Computed values

Calculations on Ag1 Ga1 (space group Pm$\bar{3}$m) with DFT (r2SCAN) yield a density of states N(E) averaged over approximately E$_F$ ± 0.2 eV of 0.345 states/eV per atom and a mean magnitude of the group velocity on the Fermi surface of 12.16 10⁵ m/s.
Calculations on C3 Pt2 Si3 Sn2 (space group P3m1) (-2.4% (11$\bar{2}$0) biaxial strain) with optB88-vdW yield a calculated energy gap of 0.00 eV.
Calculations on Zn6SeSTe4 (space group P3) with DFT (r2SCAN) yield a density of 5.410 g/cm³, an average nearest-neighbor distance ⟨d$_{NN}$⟩ of 2.484 Å, a unit-cell parameter a of 7.234 Å, a lattice parameter c of 6.866 Å and an average Zn-site bond length (4 nearest neighbors) of 2.568 Å.
With DFT (PBEsol), we obtain for Fe3Co2Ni (space group Cmmm) (+1.5% uniaxial strain along [100]) a density of states N(E) averaged over approximately E$_F$ ± 0.2 eV of 0.981 states/eV per atom, a spin polarisation of the electronic states near the Fermi level of -72.90 %, a maximum site-projected spin moment of 2.669 μ_B, a strain energy of 1.020 meV/atom and a tension-positive uniaxial stress of 1.505 GPa.
Calculations on C1 Hf1 N1 Nb1 (space group P4/mmm) with PET-OMAD-S (machine-learned potential) yield an isotropic shear modulus μ (Hill approximation) of 154.0 GPa, a polycrystalline Young's modulus (Hill) of 386.9 GPa, a stiffness matrix element C11 of 445.8 GPa, a stiffness matrix element C12 of 223.1 GPa, a stiffness matrix element C13 of 103.6 GPa and a stiffness matrix element C33 of 628.2 GPa.
Calculations on ordered Ba$_{0.75}$Sr$_{0.25}$Si$_2$ (space group Cmmm) with optB86b-vdW (remark: doubtful: it includes the strain energy of another functional's geometry) yield a heat of formation of -0.37 eV atom⁻¹.
With DFT (PBE), we obtain for Ca2 Hf1 O6 Sn1 (space group Fm$\bar{3}$m) (in the unit cell of Sr$_2$HfSnO$_6$) a calculated energy gap of 3.59 eV.
Calculations on TaNbP2 (space group Pc) (Pc order with 75% unlike pairs) with PET-OMat-S (machine-learned potential) yield an E − E(Pc order, 38% unlike pairs) of 0.914 meV/atom.